Simulation summary

crystal, system, method, remark, effective Hubbard correlation energy U of the defect at charge +3 [eV], effective Hubbard correlation energy U of the defect at charge +2 [eV]
Si on C's site near the interface of nitrided SiO2 on the polar faces of 4H-SiC, "3.1 Å into the 4H-SiC from interface 2, the C face, (000-1), of 4H-SiC against nitrided SiO2, at a site bonded to 4 Si", r2SCAN meta-GGA, one site in one model; includes a wider rearrangement of the stack; not converged with the cell's size; a broken-symmetry spin state; the same calculation in HSE06 missed its lab check, -0.10, 0.09